## LaLu3Te4F4 [Imm2]
DFT (PBEsol) results
mean electron effective mass: 0.24 electron masses

## HgInAlTe₄ [I4̄]
SCAN results
mean electron effective mass: 0.11 electron masses

## Lu₃O₄Br [P4/mmm]
DFT (PBEsol) results
mean electron effective mass: 0.33 electron masses

## ordered Ba₀.₂Sr₀.₆Ca₀.₂O [Cm]
HSEsol+SOC results
remark: doubtful
mean electron effective mass: 0.52 electron masses

## ScHfSbO₆ [P312]
r2SCAN meta-GGA results
mean electron effective mass: 0.85 electron masses

## SrSnSe₂ [Cm]
LAK results
mean electron effective mass: 0.28 electron masses

## Li₂RhO₂F [P3̄m1]
DFT (PBEsol) results
mean electron effective mass: 1.30 electron masses

## Na₃Ba₃AsSb₂ [P6̄2m]
r2SCAN+D4+SOC results
mean electron effective mass: 0.28 electron masses

## RaTe₃ [P4̄2₁m]
WC results
mean electron effective mass: 0.20 electron masses

## H₄SnNBr₃ [R3]
rVV10 results
mean electron effective mass: 0.68 electron masses

## Ca2LaNbO6 [C2/m]
r2SCAN meta-GGA results
mean electron effective mass: 0.94 electron masses

## Li₂TiO₃ (lithium metatitanate) [Imm2]
optB88-vdW results
remark: doubtful
mean electron effective mass: 1.60 electron masses